Computed values

* magnesium orthosilicate (Mg2SiO4) (Fd-3m), neutral Vac_Mg, periodic cell with 28 atoms: GGA-PBEsol mean outward shift of the defect site's first shell of neighbours 0.091 Å, largest shift of a host atom 0.137 Å
* InGa3As4 (Amm2), Zn substituting for In, 1 in 4: r2SCAN meta-GGA lattice constant a 4.041 Å, lattice constant b 8.136 Å, lattice constant c 11.55 Å, mean distance from the doped site to its 4 nearest neighbours 2.425 Å, change in volume per atom -1.783 %
* Ru2FeSn (Fm-3m), (110) surface, 4.3 Å film: r2SCAN meta-GGA density of states within about 0.2 eV of the Fermi level 1.037 states/eV per atom, spin polarisation near the Fermi level 5.78 %, largest spin moment on one atom 3.075 μB
* Mg3B2S6 (Pnnm): GGA-PBE formation energy -0.93 eV/atom
* β-germanium(IV) nitride (P63/m), (0001) surface, film 6.2 angstroms in thickness: SCAN calculated band gap 1.48 eV
* Co3Cu2 (P-3m1): DFT-LDA density of states within about 0.4 eV of the Fermi level 0.828 states/eV per atom, spin polarisation near the Fermi level -30.24 %, largest spin moment on one atom 1.555 μB
* Na2Ag3Cl5 (C2/m), (010) surface, 7.9 Å film: r2SCAN meta-GGA electron affinity 2.96 eV
* Al6AsP5 (Cm): GGA-PBEsol formation energy -0.55 eV/atom
* Li3AgCl3Br (I4mm), (100) surface, 10.3 Å film: GGA-PBEsol ionization potential 5.91 eV
* MgSnO3 (R32): r2SCAN+D3(BJ) volume 11.1 Å³/atom
* InGa5N6 (P3m1), neutral Vac_N (site 1 of 6), periodic cell with 36 atoms: GGA-PBEsol calculated widest gap near the Fermi level 0.959 eV, calculated gap between filled and empty levels 0.000 eV
* ordered Na0.5Li0.5TaO3 (R3): PW91 (remark: doubtful: it includes the strain energy of another functional's geometry) formation energy -2.70 eV/atom
* 6H-ZnS (P63mc), Mg substituting for Zn (site 2 of 3), 1 in 18: HSE06+D3(BJ) calculated widest gap near the Fermi level 3.462 eV, calculated gap between filled and empty levels 3.462 eV [expt.: undoped ZnS (6H, P63mc): band gap = 3.84 eV]
* In4Se3S (P3m1), neutral In-on-S antisite, 32-atom cell: r2SCAN+D3(BJ) (remark: doubtful: the moment doesn't fit the electron count, so bands are partly filled on this k-mesh) net spin moment of the cell 0.557 μB, largest spin moment on one atom 0.095 μB
* PdTa2S3Se3 (Cm): optB88-vdW (remark: doubtful: it includes the strain energy of another functional's geometry) formation energy -0.83 eV/atom
* ordered Sn0.5Ge0.5Te (Cm), (010) surface, film 6.4 angstroms in thickness: HSE06@PBE calculated smallest direct gap 1.133 eV
* BaSr3Sn4O12 (P-42m): GGA-PBE (remark: doubtful) hole mass (harmonic mean over directions) 2.437 m_e
* rhombohedral bismuth(III) selenide (R-3m): LDA (VWN) (remark: doubtful: the gap is so narrow that the bands may be crossed or inverted) calculated band gap 0.05 eV [expt.: band gap = 0.29 eV]
* SbAs3N4, sheet: DFT-LDA (remark: doubtful: it relaxed to a cell whose proportions differ from the given one's by over 8%) energy of mixing from AsN and SbN as such sheets 6.994 meV/atom
* Si3CSn2 (Imm2): GGA-PBE density of states within about 0.2 eV of the Fermi level 0.132 states/eV per atom
* TaTiRu2, (110) film, about 9 Å thick, with Ni for the outermost Ru: GGA-PBE density of states within about 0.2 eV of the Fermi level 1.074 states/eV per atom
* Fe2O3 (R-3c), (0001) surface, 6.6 Å film: GGA-PBEsol (remark: doubtful) surface energy 1.44 J/m2 [expt.: Fe2O3 (haematite, R-3c): mean surface energy = 1.357 J/m² (surface free energy in vacuo)]
* sodium iron trifluoride (NaFeF3) (Cmcm), neutral Li_i, periodic cell with 30 atoms: GGA-PBE net spin moment of the cell 23 μB, largest spin moment on one atom 3.284 μB
* Sc4AlInN6 (C2/m): GGA-PBEsol volume 11.0 Å³/atom
* CdSiP2 (R3m), (11-20) surface, 5.9 Å film: SevenNet-0 (machine-learned potential) surface energy 0.21 J/m2
* SnSi5C6 (Cm), neutral Vac_Si (site 1 of 5), supercell size: 36 atoms, reference: pure elements: GGA-PBEsol formation energy 7.00 eV
* BN (Fmm2), sheet, 2 layers: rev-vdW-DF2 ionization potential 5.92 eV
* ordered Cs0.5Rb0.5NiCl3 (P-6m2): DFT-LDA (remark: doubtful: it includes the strain energy of another functional's geometry) energy of mixing from CsNiCl3 and RbNiCl3 in the P63/mmc structure 2.704 meV/atom
* Mg4SSe2Te (Cm), neutral S vacancy, 32-atom cell: r2SCAN meta-GGA calculated widest gap near the Fermi level 2.130 eV, calculated gap between filled and empty levels 2.130 eV
* Cd3S2Se (P3m1), (11-20) surface, film 4.3 angstroms in thickness: GGA-PBE ionization potential 5.93 eV
* TiMoS4 (Cm), atomically thin sheet, 1 layer thick: PBE+D3(BJ) density of states within about 0.2 eV of the Fermi level 0.547 states/eV per atom
* MgAl2S2Se2 (R-3m), Bi_Se, ε_biaxial = -2.4%, strain plane (0001) in the ordered-cell basis, doping level 1/8: r2SCAN+D4 calculated widest gap near the Fermi level 1.762 eV, calculated gap between filled and empty levels 0.000 eV